First-principles data

Formula & Symmetry & Case & Theory & Remark & Result \\
\hline
SrLiN & No. 131 & interstitial hydrogen (H_i) & a hydrogen-like model (on r²SCAN+rVV10's band mass) & a hydrogen-like estimate & deepest defect transition level measured from the nearer of the VBM and CBM (HSE06) 0.03 eV; HSE06 donor level of Hi below the conduction band minimum 0.03 eV \\
antifluorite Rb2Te & Fm-3m & I on Te's site & a hydrogen-like model (on r²SCAN's band mass) & a hydrogen-like estimate & deepest defect transition level measured from the nearer of the VBM and CBM (HSE06) 0.14 eV; HSE06 dopant donor ionization energy EC − ED 0.14 eV \\
rubidium tetracyanoplatinate & No. 74 & oxygen-for-nitrogen substitution (O_N) & the study of a defect in HSE06 (with r²SCAN+rVV10's lattice and size correction) & - & deepest defect transition level measured from the nearer of the VBM and CBM (HSE06) 0.83 eV; HSE06 dopant donor ionization energy EC − ED 0.83 eV \\
skippenite (Bi2TeSe2) & - & tantalum-for-bismuth substitution (Ta_Bi) & the study of a defect in HSE06 (with r²SCAN+rVV10's lattice and size correction) & - & deepest defect transition level measured from the nearer of the VBM and CBM (HSE06) 0.06 eV \\
Sn3GeO8 & Immm & W on Ge's site & the study of a defect in HSE06 (with r²SCAN's lattice and size correction) & - & deepest defect transition level measured from the nearer of the VBM and CBM (HSE06) 1.03 eV \\
SnZnSbAs & No. 9 & selenium-for-arsenic substitution (Se_As) & a hydrogen-like model (on r²SCAN+rVV10's band mass) & a hydrogen-like estimate & deepest defect transition level measured from the nearer of the VBM and CBM (HSE06) 0.00 eV; HSE06 selenium donor ionization energy 0.00 eV \\
AlCdSbSe & No. 160 & chlorine-for-selenium substitution (Cl_Se) & a hydrogen-like model (on r²SCAN's band mass) & a hydrogen-like estimate & deepest defect transition level measured from the nearer of the VBM and CBM (HSE06) 0.02 eV; HSE06 chlorine donor ionization energy 0.02 eV \\
2H-SiC & P63mc & Ta on Si's site & the study of a defect in HSE06 (with r²SCAN's lattice and size correction) & - & deepest defect transition level measured from the nearer of the VBM and CBM (HSE06) 0.76 eV; HSE06 tantalum donor ionization energy 0.76 eV \\